[r2SCAN meta-GGA] Co4Fe3Mn (space group Im-3m): cell volume per atom = 11.5 Å^3/atom